Simulation summary

Argon trapped by the nickel vacancy in Ni2Si [Pnma] (the lowest of the inequivalent Ni sites) was studied in r2SCAN+rVV10 on rescaled r2SCAN geometries (remark: not checked against measurements; the whole cell distorts with the interstitial, so it may depend much on the cell's size; the small cell strains the interstitial, raising its energy; includes the vacancy's move to another kind of site), where its log₁₀ c_v for 50% Ar trapping at 100 °C (c_v in vacancies per host atom) equals -43.7, its log₁₀ c_v for 50% Ar trapping at 400 °C (c_v in vacancies per host atom) equals -24.2 and its log₁₀ c_v for 50% Ar trapping at 800 °C (c_v in vacancies per host atom) equals -15.2.

Within PBEsol on rescaled r2SCAN geometries, Ar bound to a monovacancy in Ta [Im-3m] (remark: not checked against measurements) is found to have a log₁₀ c_v for 50% Ar trapping at 100 °C (c_v in vacancies per host atom) of -63.0, a log₁₀ c_v for 50% Ar trapping at 400 °C (c_v in vacancies per host atom) of -35.4 and a log₁₀ c_v for 50% Ar trapping at 800 °C (c_v in vacancies per host atom) of -22.6.

Within PBEsol on rescaled r2SCAN geometries, argon trapped by the nitrogen vacancy in WN [Pm-3m] (remark: not checked against measurements; the lowest interstitial has a host atom off its site, which may take a high barrier to reach; in the undisturbed crystal it would dissolve less, bind to vacancies much more strongly and perhaps move faster; the small cell strains the interstitial, raising its energy) is found to have a log₁₀ c_v for 50% Ar trapping at 100 °C (c_v in vacancies per host atom) of -48.4, a log₁₀ c_v for 50% Ar trapping at 400 °C (c_v in vacancies per host atom) of -26.5 and a log₁₀ c_v for 50% Ar trapping at 800 °C (c_v in vacancies per host atom) of -16.4.

Ar trapped at a vacancy of Si in TiSi [Pnma] was studied in DFT (r2SCAN) (remark: not checked against measurements; the small cell strains the interstitial, raising its energy), where its log₁₀ c_v for 50% Ar trapping at 100 °C (c_v in vacancies per host atom) equals -80.9, its log₁₀ c_v for 50% Ar trapping at 400 °C (c_v in vacancies per host atom) equals -45.2 and its log₁₀ c_v for 50% Ar trapping at 800 °C (c_v in vacancies per host atom) equals -28.6.

Within DFT (r2SCAN), argon trapped by the titanium vacancy in TiAl3 [I4/mmm] (remark: not checked against measurements; the lowest interstitial has a host atom off its site, which may take a high barrier to reach; in the undisturbed crystal it would dissolve less, bind to vacancies much more strongly and perhaps move faster) is found to have a log₁₀ c_v for 50% Ar trapping at 100 °C (c_v in vacancies per host atom) of -45.7, a log₁₀ c_v for 50% Ar trapping at 400 °C (c_v in vacancies per host atom) of -25.4 and a log₁₀ c_v for 50% Ar trapping at 800 °C (c_v in vacancies per host atom) of -16.0.

Argon trapped by the silicon vacancy in RhSi [Pnma] was studied in RPBE on rescaled r2SCAN geometries (remark: not checked against measurements; the small cell strains the interstitial, raising its energy), where its log₁₀ c_v for 50% Ar trapping at 100 °C (c_v in vacancies per host atom) equals -58.9, its log₁₀ c_v for 50% Ar trapping at 400 °C (c_v in vacancies per host atom) equals -32.8 and its log₁₀ c_v for 50% Ar trapping at 800 °C (c_v in vacancies per host atom) equals -20.7.

Within r2SCAN+rVV10 on rescaled r2SCAN geometries, argon trapped by the aluminum vacancy in PtAl2 [Fm-3m] (remark: not checked against measurements; the lowest interstitial has a host atom off its site, which may take a high barrier to reach; in the undisturbed crystal it would dissolve less, bind to vacancies much more strongly and perhaps move faster) is found to have a log₁₀ c_v for 50% Ar trapping at 100 °C (c_v in vacancies per host atom) of -15.6, a log₁₀ c_v for 50% Ar trapping at 400 °C (c_v in vacancies per host atom) of -8.3 and a log₁₀ c_v for 50% Ar trapping at 800 °C (c_v in vacancies per host atom) of -5.0.

Argon trapped by the titanium vacancy in TiSi2 [Fddd] was studied in DFT (r2SCAN) (remark: not checked against measurements; the small cell strains the interstitial, raising its energy), where its log₁₀ c_v for 50% Ar trapping at 100 °C (c_v in vacancies per host atom) equals -40.9, its log₁₀ c_v for 50% Ar trapping at 400 °C (c_v in vacancies per host atom) equals -23.0 and its log₁₀ c_v for 50% Ar trapping at 800 °C (c_v in vacancies per host atom) equals -14.7.